Simulation summary

1. Bi2PoSe2 (R3m): PET-MAD-S 1.6+D3(BJ) (machine-learned potential) cell volume per atom 31 Å³ per atom
2. AuNi5Se8 (I-4m2), Te substituting for Se (next to 1 Au and 3 Ni), 1 in 16: r2SCAN+SOC mean density of states in a window of roughly ±0.4 eV centred on E<sub>F</sub> 0.600 states/eV per atom
3. tetragonal Ta<sub>3</sub>IrRh<sub>2</sub> (P4/mmm, no. 123), (101) face, 5.5 Å film: r2SCAN specific surface energy 2.9 J m-2
4. La3Pd2CuAl3 (P-62m): r2SCAN heat of formation -0.7 eV atom⁻¹
5. cubic ordered Mg<sub>0.5</sub>Zn<sub>0.5</sub>Ag (Fm-3m, no. 225), Au incorporated on the Mg sublattice, 1 in 8: PBEsol (remark: doubtful) substitution energy E<sub>sub</sub> 0.7 eV
6. tetragonal Cs<sub>4</sub>RuO<sub>4</sub> (I4/m, no. 87), (100) face, 17.0 Å film: HISS (remark: not the ground state) computed VBM–CBM gap 2.1 eV
7. Br$_{6}$K$_{2}$RbSb (R3), S substitutional on Br (site 2 of 2), on 1 of 18 sublattice sites: HSE06 computed largest energy gap near the Fermi level 2.671 eV, computed highest occupied to lowest unoccupied eigenvalue gap 0.907 eV, total spin moment per cell 1 Bohr magnetons, largest local spin magnetic moment μ<sub>spin</sub> 0.172 Bohr magnetons
8. hexagonal ScPd<sub>2</sub>Ga (P6<sub>3</sub>/mmc, no. 194), (10-10) face, 7.4 Å film: optB88-vdW (remark: doubtful: it includes the strain energy of another functional's geometry) specific surface energy 1.7 J m-2
9. tetragonal ScV<sub>4</sub>Ru<sub>5</sub> (P4/mmm, no. 123), (110) face, 4.2 Å film: r2SCAN mean nearest-neighbor separation 2.421 Å, height difference between the highest and lowest nuclei in the film 2.480 Å, shortest interatomic distance 2.330 Å
10. tetragonal Ta<sub>2</sub>Nb<sub>2</sub>Ru (I4/mmm, no. 139), (110) face, 9.0 Å film: r2SCAN work function Φ 4.5 eV
11. tetragonal Nb<sub>3</sub>Au<sub>2</sub> (I4/mmm, no. 139), La incorporated on the Nb sublattice (next to 5 Au and 9 Nb), 1 in 15: r2SCAN mean density of states in a window of roughly ±0.4 eV centred on E<sub>F</sub> 0.663 states/eV per atom
12. tetragonal LaNiCuSi<sub>2</sub> (I-4m2, no. 119), (100) face, 8.2 Å film: HSE06 mean density of states in a window of roughly ±0.2 eV centred on E<sub>F</sub> 0.561 states/eV per atom
13. tetragonal UCu<sub>4</sub>Al<sub>8</sub> (I4/mmm, no. 139): HSE06 mean density of states in a window of roughly ±0.4 eV centred on E<sub>F</sub> 0.348 states/eV per atom, spin polarization P close to the Fermi level 24.17 %, largest local spin magnetic moment μ<sub>spin</sub> 2.115 Bohr magnetons
14. tetragonal YPd<sub>7</sub>Si<sub>2</sub> (I4/mmm, no. 139), (100) face, 6.0 Å film: r2SCAN specific surface energy 1.6 J m-2
15. YbTl3, (111) film, about 8 Å thick, with Pt for the outermost Tl: HSE06 (remark: doubtful) work function Φ 3.9 eV
16. K2NiF4-type Ca2SiO4 (I4/mmm), Ru substituting for Ca, 1 in 10: PBEsol+DMFT largest long-lived d-shell local moment in the paramagnetic state 3.703 Bohr magnetons, largest instantaneous d-shell magnetic moment 3.740 Bohr magnetons
17. rhombohedral NiAu<sub>3</sub>As<sub>8</sub> (R-3, no. 148), neutral As vacancy defect (next to 1 As, 2 Au and 1 Ni), 24-atom cell: SCAN+rVV10 mean density of states in a window of roughly ±0.4 eV centred on E<sub>F</sub> 0.408 states/eV per atom
18. tetragonal HfCoGe<sub>2</sub> (P4/nmm, no. 129): PBEsol (remark: without LO-TO splitting) highest phonon wavenumber at q = 0 (without LO–TO splitting) 310 1/cm
19. monoclinic Si<sub>8</sub>P<sub>7</sub>N (Cm, no. 8): PBEsol heat of formation -0.1 eV atom⁻¹
20. Cd2ZnSSe2 (Cmc21), (110) surface, 18.6 Å film: SevenNet-0 (machine-learned potential) specific surface energy 0.6 J m-2
21. trigonal W<sub>2</sub>CrS<sub>4</sub>Se<sub>2</sub> (P3m1, no. 156): DD-r2SCANH computed largest energy gap near the Fermi level 1.013 eV, computed highest occupied to lowest unoccupied eigenvalue gap 1.013 eV
22. Nb2W2S7Te (P1), neutral Nb vacancy (4-fold site), 24-atom cell, from the pure elements: PET-OMat-S (machine-learned potential) (remark: doubtful: it includes the strain energy of another functional's geometry) E<sub>f</sub> 4.8 eV
23. rhombohedral barium silicofluoride (R-3m, no. 166), (11-20) face, 7.2 Å film: LDA computed lowest direct bandgap 7.267 eV
24. orthorhombic IrPdGe<sub>2</sub> (Pmn2<sub>1</sub>, no. 31), (100) face, 7.3 Å film: r2SCAN work function Φ 4.7 eV
25. rhombohedral ordered In<sub>0.5</sub>Al<sub>0.5</sub>Sb (R3m, no. 160), Ge incorporated on the Al sublattice, 1 in 7: r2SCAN lattice parameter a 4.521 Å, length of lattice vector c 22.05 Å, average nearest-neighbor distance at the 4-coordinate dopant site 2.778 Å, volumetric strain based on volume per atom 0.821 %
26. Cu3SiTe4 (I-42m), neutral Si vacancy, 32-atom cell, from the pure elements: PBEsol E<sub>f</sub> 1.7 eV
27. tetragonal ZrMoO<sub>4</sub> (I4<sub>1</sub>/amd, no. 141), Hf incorporated on the Zr sublattice, 1 in 4: PBEsol total spin moment per cell 8 Bohr magnetons, largest local spin magnetic moment μ<sub>spin</sub> 1.377 Bohr magnetons
28. cubic LiNbCoAl (F-43m, no. 216): HSE06 computed largest energy gap near the Fermi level 0.967 eV, computed highest occupied to lowest unoccupied eigenvalue gap 0.967 eV
29. Zr2WGe2 (P4/mbm), (100) surface, 13.6 Å film: r2SCAN work function Φ 4.0 eV
30. hexagonal BaPd<sub>2</sub>Al<sub>9</sub> (P6/mmm, no. 191), Pt incorporated on the Pd sublattice, 1 in 4: LDA mean density of states in a window of roughly ±0.4 eV centred on E<sub>F</sub> 0.357 states/eV per atom
31. cubic ordered Mg<sub>0.25</sub>Cd<sub>0.75</sub>Te (P-43m, no. 215): SCAN harmonic average of the effective mass of holes over crystal directions 0.256 m_e
32. cubic LiCo<sub>2</sub>O<sub>4</sub> (Fd-3m, no. 227), neutral Li antisite on the Co site, 28-atom cell: r2SCAN mean radial displacement of the defect's first coordination shell (positive outward) 0.139 Å, maximum atomic displacement in the host lattice 0.209 Å